Computed values

With HSE06, we obtain for zinc-blende cadmium telluride in #216 (at 2 GPa) a calculated smallest direct gap of 1.729 eV. In the lab, CdTe (F-43m) at ambient pressure shows a band gap of 1.56 eV (0 K).

With PBEsol, we obtain for BeTe in F-43m a Poisson's ratio (Hill average) of 0.225, a longitudinal speed of sound in a polycrystal of 4.724 km/s, a transverse speed of sound in a polycrystal of 2.815 km/s and an elastic Debye temperature of 330.6 K.